- CoSb2-type RhP2: r2SCAN number of electrons in occupied 4d states per Rh atom 8.1, rhodium 4d band centre (filled states only, valence band top at zero) -3.62 eV, number of electrons in occupied 3p states per P atom 3.4, phosphorus 3p band centre (filled states only, valence band top at zero) -4.02 eV
- BiMg2O4 (Fd-3m): HSE06 computed VBM–CBM gap 0.73 eV